| crystal | symmetry | system | theory | remark | isotropic hyperfine coupling to arsenic-75 [MHz] | b(⁷⁵As) (anisotropic hf term, A∥ = a + 2b) [MHz] |
|---|---|---|---|---|---|---|
| zinc-blende GaAs | F-43m | N on As's site next to a vacancy of Ga, charge -2, spin 1/2, about C1 symmetry, nucleus: As with 3 Ga at 2.43 to 2.47 Å, 3.52 Å from the atom with the most spin | DD-PBE0 on HSE06 geometries | the isotropic part lacks core polarization | 318 | 67.4 |